{"formula": "dissociation of adsorbed RhCl(CO)2 into adsorbed Rh(CO)2 and Cl on Al/Rh-terminated RhAl(110) at a preadsorbed Rh coverage of 15.8 nm⁻²", "case": "1.01 nm² cell", "xc": "rev-vdW-DF2", "rhodium-chlorine distance in the activated complex (bond being broken) [Å]": 2.71, "ν_imag of the transition state (magnitude, slab frozen) [cm-1]": 47, "total net Bader charge of the adsorbed species in the TS geometry [e]": -0.76, "ZPE(TS) − ZPE(reactant state) [eV]": -0.04}
{"formula": "surface reaction CH2C(C)OH_ads → CHC(C)OH_ads + H_ads on single-crystal Ir(100)", "xc": "RPBE//rev-vdW-DF2", "forward activation barrier from the adsorbed reactant [eV]": 0.61}
{"formula": "baddeleyite-type HfO2", "case": "(Sn_Hf + W_Hf) complex, charge -1, spin 1/2, about C1 symmetry, nucleus: O with 3 Hf at 2.09 to 2.20 Å and 1 Sn at 2.39 Å, 4.11 Å from the atom with the most spin", "xc": "r2SCAN on HSE06 geometries", "remark": "this charge is never the stable one; may be spin-contaminated; in a test radical the isotropic part was over 25% off the all-electron value", "Fermi contact hyperfine coupling a_iso of ¹⁷O [MHz]": 52.1, "anisotropic ¹⁷O hyperfine coupling constant b (A∥ = a + 2b) [MHz]": 4.83}
{"formula": "Zn substituting for Hf in free-standing monolayer 1T-HfS2", "xc": "rev-vdW-DF2", "remark": "not checked against measurements", "formation energy when neutral (from hcp Zn and hcp Hf) [eV]": 5.28}
{"formula": "vacancy-compensated Al-doped Pca2₁ ZrO2, Al on 12.5% of cation sites and vacancies on 3.12% of O sites", "case": "clamped to the polar phase's (001) plane at +2% biaxial strain, in its own lowest orientation, one quasi-random Zr28Al4O62 cell", "xc": "HSE06 on r2SCAN+rVV10 geometries", "remark": "not checked against measurements; the best-oriented polar phase is strongly distorted", "computed energy gap (counting any defect levels) [eV]": 5.37}
{"formula": "gaseous NbCl4(OSiMe3)", "case": "name: tetrachloro(trimethylsiloxo)niobium", "xc": "ωB97M-V//ωB97X-D3(BJ)", "remark": "not checked against measurements", "ionisation energy (vertical) [eV]": 10.56, "IP_ad [eV]": 9.47, "electron affinity at the fixed neutral geometry [eV]": 2.57, "adiabatic electron affinity (EA_a) [eV]": 3.01, "E(neutral) − E(anion) at the anion's equilibrium geometry [eV]": 3.33}
{"formula": "O-site N with added H close to the a-SiO2/a-InGaZnO4 interface", "case": "3.0 Å into the amorphous InGaZnO4 from interface 1", "xc": "r²SCAN", "remark": "one site in one model; includes a wider rearrangement of the stack; an unsure charge correction; the passivant doesn't stay bonded at the defect; not checked against measurements", "detachment energy of hydrogen as a free atom, with the charge state staying at +5 [eV]": 3.08, "energy gain on capture of a free H atom (positive if bound), Fermi level at the a-InGaZnO4 valence band maximum [eV]": 4.78, "E_b(H) at E_F = midgap of a-InGaZnO4 (vs. free H atom, E_b > 0 means bound) [eV]": 4.03}
{"formula": "gaseous BF3(NH3)", "case": "name: amminetrifluoroboron", "xc": "binary-encounter-Bethe (BEB) theory on G0W0 levels//ωB97X-D3(BJ)", "remark": "not checked against measurements", "electron-impact TICS at 200 eV [Å²]": 7.22, "electron-impact TICS at 500 eV [Å²]": 4.70, "electron-impact TICS at 1000 eV [Å²]": 2.97}
{"formula": "reactant complex of the gas-phase abstraction Mo(PhEt)2 + CH3 → Mo(cyclo[C(CHCH3)CHCHCHCHCH])(PhEt) + CH4", "case": "doublet; PhEt: ethylbenzene", "xc": "r2SCAN-D4//ωB97X-D3(BJ)", "remark": "not checked against measurements", "enthalpy relative to the separated reactants at 298 K [kJ mol⁻¹]": -4.3}
{"formula": "H-Si(110) surface with each top Si atom singly terminated", "case": "etch step H2O2(g) → H2O (near the surface, with no covalent bond to it) + O (on the site's own Si and its neighbour Si), with the surface's Si-Si parted (the first reaction of H2O2 near the Si-Si back bond of (*Si)(*SiH)2SiF), 1.25 nm² cell", "xc": "r2SCAN+rVV10", "remark": "a structure isn't fully relaxed", "change in the slab's outward dipole per simulation cell on going from the unreacted surface to the saddle point [e Å]": -0.06, "Hirshfeld (stockholder) charge of the reacting silicon atom in the activated complex [e]": 0.20}
{"formula": "AlN", "case": "Al_N defect, net spin 0 μB at charge +4 and 1 μB at charge +3", "xc": "HISS", "remark": "the same atoms are lower as another defect; one charge is never the lowest (negative U); an unsure charge correction; such values missed their lab check", "Franck–Condon relaxation energy in charge state +4 after a vertical transition from charge state +3 [eV]": 1.59, "Franck–Condon relaxation energy in charge state +3 after a vertical transition from charge state +4 [eV]": 1.26}
{"formula": "GaAs", "case": "(C_As + V_As) complex, charge +1, spin 1/2, about Cs symmetry, nucleus: As with 4 Ga at 2.44 to 2.47 Å, 2.44 Å from the atom with the most spin", "xc": "HSE", "remark": "this charge is never the stable one; the isotropic part lacks core polarization; in a test radical the isotropic part was over 25% off the all-electron value", "A_iso(⁷⁵As) [MHz]": 25.7, "axial hyperfine interaction parameter b for ⁷⁵As (where A∥ = a + 2b) [MHz]": 14.2}
{"formula": "InGaZnO4", "case": "O recoil, layered, Ga/Zn-ordered structure, axes b < a < c, bonded to 1 Ga and 3 In, 182-atom cell at 0 K, kicked along [-1 0.49 -0.37], 60° from pointing at a bonded neighbour, on a line that passes 0.8 Å from the Zn atom 3.7 Å ahead, one trajectory after a recoil of 20.6 eV", "xc": "r2SCAN molecular dynamics", "remark": "may be off, as a trajectory didn't conserve energy well", "distance of the primary knock-on atom (PKA) from its initial position at 2.85 fs [Å]": 0.45, "distance of the primary knock-on atom (PKA) from its initial position at 4.29 fs [Å]": 0.67, "distance of the primary knock-on atom (PKA) from its initial position at 5.74 fs [Å]": 0.88, "distance of the primary knock-on atom (PKA) from its initial position at 8.75 fs [Å]": 1.30, "distance of the primary knock-on atom (PKA) from its initial position at 12.84 fs [Å]": 1.82, "distance of the primary knock-on atom (PKA) from its initial position at 18.42 fs [Å]": 2.44}
{"formula": "O_i defect in amorphous In-Ga-Zn oxide, cation ratio In:Ga:Zn = 1:1:2", "case": "at a site where it rests at charge 0 as a peroxide ion, with O bonded to Ga at 1.93 Å, Zn at 2.04 Å, and O bonded to Ga at 1.89 Å, Zn at 1.97 Å", "xc": "HSE", "remark": "a learned potential made the glass; not checked against measurements, and a related check on crystals missed; one site in one model; includes a lasting rearrangement of the glass", "(0/-2) transition level above the valence band [eV]": 1.06}
{"formula": "ZnTe", "case": "(P_Te + V_Te) complex, charge +1, Cs symmetry, local vibrational mode: the 2nd highest of 4", "xc": "r²SCAN", "KE(defect P)/KE(mode)": 0.81, "mode KE fraction on one Zn at 2.32 Å from defect P (higher of 2 values)": 0.09, "squared amplitude of the normalised mass-weighted eigenvector on a Zn atom 2.32 Å from the defect P, smaller of 2 such values": 0.09, "angular deviation from ⟨110⟩ of the motion of the phosphorus atom in the defect [°]": 0}
{"formula": "reaction Ni(EtCp)2(g) + SiH4(g) → NiSi(s) + 2 cyclo[C(CHCH3)CHCHCHCH](g) + 3 H2(g)", "xc": "RPBE//rev-vdW-DF2", "remark": "this method missed its lab check, putting depositions too far uphill", "ΔE_elec of reaction [eV]": 0.12, "Δ_rG at 200 °C, p_i = 1 bar for every gas [eV]": -2.08, "Δ_rG at 300 °C, p_i = 1 bar for every gas [eV]": -2.47, "Δ_rG at 400 °C, p_i = 1 bar for every gas [eV]": -2.86}
{"formula": "bare tetragonal SrTiO3(001), TiO2-ended", "case": "ordered monolayer of the sulfonic acid C12H26O3S (R-SO3H → RSO3* + H*, R = dodecyl, H* on a surface anion), 2.2 molecules per nm², 2 per cell", "xc": "rev-vdW-DF2", "number of gauche defects in the tails [per cell]": 0, "average number of bonds between adsorbate and surface, N_b [per molecule]": 2, "average distance from the adsorbate's O to the surface Ti atoms it is bonded to [Å]": 2.05}
{"formula": "Co", "sg": "Fm-3m, #225", "case": "complex of two titanium atoms replacing two cobalt atoms, 108-site supercell, 3.44 Å apart, on lattice sites 3.51 Å apart, sharing 4 host neighbours, parallel moments", "xc": "PBEsol on rescaled r2SCAN geometries", "remark": "the same calculation in r2SCAN missed its lab check on indium's pairs in Cu and Ag", "pair binding energy (positive when binding is favorable) [eV]": 0.052}
{"formula": "antiparallel bilayer of CdI2-type CaBr2 with AbC AcB stacking", "case": "sites lettered from the bottom, anions in capitals", "xc": "r2SCAN+rVV10", "remark": "not checked against measurements", "ΔV (top vacuum − bottom vacuum) [mV]": -38.8, "electrostatic potential offset Δφ of the upper layer relative to the lower (averaged over atomic positions) [mV]": -37.4, "2D electron density lost by the bottom layer to the top layer [×10¹² cm⁻²]": 0.66}
{"formula": "free-standing (101)-oriented anatase TiO2 film (I41/amd, 6 cation layers thick)", "case": "2×1 cell, bare, doped with 1 Ce for Ti per 39 Å² cell, dopants in the second cation layer", "xc": "PBEsol on r2SCAN+rVV10 geometries", "remark": "not checked against measurements", "solution energy (taking up fluorite CeO2 and giving off rutile TiO2) [eV per Ce]": 1.824, "change in vacuum-level discontinuity on dopant incorporation (surface near the dopants minus remote surface) [eV]": 0.00}
{"formula": "amorphous Ga-Zn-O with Ga:Zn = 5:1", "case": "O atom (bonded to 2 Ga and 1 Zn at 1.81 to 2.27 Å), defect-free, quenched sample 7", "xc": "HSE06 on r2SCAN geometries", "remark": "such values missed their lab check; a learned potential made the glass; the sign means little, as η is near 1", "¹⁷O C_Q [MHz]": -4.81}
{"formula": "solid Nb(C11H19N2)3Cl2 (C11H19N2 has SMILES CC(C)(C)c1cc(C(C)(C)C)[n-]n1)", "case": "molecular crystal, space group P21/c, 4 formula units per primitive cell", "xc": "rev-vdW-DF2", "D_calc [g cm⁻³]": 1.268, "cell edge length parallel to the unique axis [Å]": 37.694}
{"formula": "GaSb (F-43m) with Si on 3.12% of the Sb sites (5.5×10²⁰ cm⁻³)", "case": "periodic array of neutral dopants, at the undoped r2SCAN+rVV10 lattice, no spin-orbit coupling", "xc": "LAK on r2SCAN geometries", "remark": "not checked against measurements", "depth of the Fermi level below the VBM [eV]": 0.251, "Fermi level position below the conduction band minimum [eV]": 1.007}
{"formula": "zinc-blende AlP", "case": "Ru_Al defect, charge +1, no free-carrier scattering, 1e20 defects/cm³", "xc": "HSE06 (partly with r2SCAN force constants) + T-matrix and Boltzmann transport", "remark": "the same calculation in r2SCAN missed its lab check on dopants that give free carriers; the defect's scattering is probably a little low", "k_L (T = 200 K) [W m-1 K-1]": 68.7, "k_L (T = 400 K) [W m-1 K-1]": 39.2, "k_L (T = 600 K) [W m-1 K-1]": 28.1}